[r2SCAN+rVV10] Rh(111) on MgCO3(10−14) (calcite structure): separation between the metal and substrate slabs = 2.29 angstrom
[r2SCAN+rVV10] CaSnO3 (001) covered by Re (0001): separation between the metal and substrate slabs = 1.18 angstrom
[r2SCAN+rVV10] Be(0001) on BeO(10−10) (wurtzite structure): separation between the metal and substrate slabs = 2.42 angstrom
[r2SCAN+rVV10] YPO4 (100) covered by Pd (001): separation between the metal and substrate slabs = 1.88 angstrom